Compound & Space group & System & Theory & Remark & Result \\
\hline
YSc$_{2}$In$_{2}$N$_{5}$ & R$\bar{3}$m & - & GGA-PBEsol & without LO-TO splitting & highest zone-center phonon 598 cm⁻¹ \\
HfMoTi2N4 & Pmmm & - & GGA-PBEsol & without LO-TO splitting & highest zone-center phonon 638 cm⁻¹ \\
ordered Ga$_{0.875}$Al$_{0.125}$S & P3m1 & +0.5% [11$\bar{2}$0] uniaxial strain & PET-MAD-S 1.6+D3(BJ) (machine-learned potential) & - & lowest optical phonon at the zone centre (negative if imaginary) 15.05 cm⁻¹ \\
Mg$_{5}$CdO$_{6}$ & Amm2 & - & r²SCAN50 & - & calculated band gap 6.2 eV \\